Computed values

DFT (PBEsol) gives Fe<sub>2</sub>Ni (Fd-3m) a net spin moment of 1.58 μ_B/atom.
DFT-LDA predicts that AgCr2BiBr8 (I422) (remark: not the ground state) has a net spin moment of 0.67 μ_B/atom.
PBEsol+SOC predicts that GeTi<sub>3</sub> (Pm-3n) (using the Ti<sub>3</sub>Sn cell parameters) has a net spin moment of 0.00 μ_B/atom.
r²SCAN+rVV10 predicts that Te<sub>4</sub>Ti<sub>3</sub> (R-3m) has a net spin moment of 0.56 μ_B/atom.
vdW-DF2 predicts that Co<sub>3</sub>CuTi<sub>4</sub> (Pmmm) has a net spin moment of 0.23 μ_B/atom.
optB86b-vdW predicts that CrRh<sub>2</sub>Sn (I4/mmm) has a net spin moment of 0.00 μ_B/atom.
DFT (PBEsol) gives TiTa2CN2 (P3m1) (on the lattice of TiW2CN2) a net spin moment of 0.08 μ_B/atom.
r²SCAN+D3(BJ) gives BaIr (R-3m) (P = 8 GPa) (remark: doubtful) a net spin moment of 0.00 μ_B/atom.